Simulation summary

1. Mg5Y (space group R32), neutral Mg on the Y site (Mg_Y), 24-atom simulation cell, Mg-rich chemical potentials: GGA-PBEsol defect formation enthalpy ΔH_f -0.03 eV
2. CaO2 (space group C2/c), (010) surface plane, 3.5 Å thick: DFT-LDA ionization potential 5.42 eV
3. Sc4IrNiCu2 (space group R-3m), Co dopant on a Ni site (Co_Ni), 1 of 4 replaced: r²SCAN unit cell dimension a 4.532 Å, cell length c 22.20 Å, average distance from the dopant site to its 8 nearest neighbors 2.749 Å, volume change per atom -0.299 %
4. C11b Ti2Pd, Y dopant on a Ti site (Y_Ti), 1 of 18 replaced: r²SCAN+SOC (remark: doubtful: it includes the strain energy of another functional's geometry) ΔE_sub 1.01 eV
5. BaRh2B2 (space group I4/mmm), (101) surface, 3.7 Å film: rMS-RPBEl (remark: doubtful) N(E) within ~0.2 eV of E_F 0.593 states/eV per atom
6. Ti2Mn3Si (space group P6_3/mmc): GGA-PBEsol min. optical phonon freq. at Γ (imag. as negative) 143.0 cm⁻¹
7. ordered WSe1.25Te0.75 (space group Cm): rev-vdW-DF2 ΔE_f -0.35 eV atom⁻¹
8. BaSrGa4O8 (space group Imm2): GW (G0W0 from r²SCAN) computed max. energy gap near E_F 5.429 eV, computed energy separation between the highest filled and lowest empty states 5.429 eV
9. FeCoPd2P2 (space group P-4m2): HSE12s N(E) within ~0.4 eV of E_F 0.329 states/eV per atom
10. LaYAg2 (space group Fm-3m), (110) surface plane, 13.0 Å thick: r²SCAN workfunction 3.00 eV
11. FrGaS2 (space group C2/c), (001) surface, 5.4 Å film: HSE EA 1.77 eV
12. Nb6Mo5Pt (space group Immm), (001) surface plane, 6.8 Å thick: HSE N(E) within ~0.2 eV of E_F 0.736 states/eV per atom
13. HfTi3S8 (space group R-3m): WC (remark: doubtful: it includes the strain energy of another functional's geometry) formation energy referenced to the Fd-3m phases of TiS2 and HfS2 9.121 meV/atom
14. Ga2S2Te (space group R-3m), sheet, 2 layers: rVV10 cleavage energy E_cl 0.41 J/m²
15. YPd2Sb (space group P6_3/mmc), (10-10) surface plane, 11.7 Å thick: optB88-vdW N(E) within ~0.2 eV of E_F 0.631 states/eV per atom
16. RuNi4 (space group I4/m): r²SCAN+rVV10 N(E) within ~0.2 eV of E_F 1.365 states/eV per atom